La3AlS6 (Cmc2_1), calculated at 600 K
functional: r2SCAN+rVV10
cubic anharmonicity of the forces at classical thermal amplitudes as a percentage of the harmonic term: 26
Γ_4ph as a percentage of Γ_total for heat-carrying phonons: 8
Wigner coherence term as a percentage of total κL: 13

Sr2GaSiP (P21/m), at 600 K
functional: r2SCAN+rVV10
cubic anharmonicity of the forces at classical thermal amplitudes as a percentage of the harmonic term: 28
Γ_4ph as a percentage of Γ_total for heat-carrying phonons: 16
Wigner coherence term as a percentage of total κL: 9

FeCo (Fd-3m), calculated at 600 K
functional: r²SCAN
cubic anharmonicity of the forces at classical thermal amplitudes as a percentage of the harmonic term: 17
Γ_4ph as a percentage of Γ_total for heat-carrying phonons: 30
Wigner coherence term as a percentage of total κL: 2

SrCaZnP2 (Cmc21), at 600 K
functional: r²SCAN
cubic anharmonicity of the forces at classical thermal amplitudes as a percentage of the harmonic term: 27
Γ_4ph as a percentage of Γ_total for heat-carrying phonons: 8
Wigner coherence term as a percentage of total κL: 16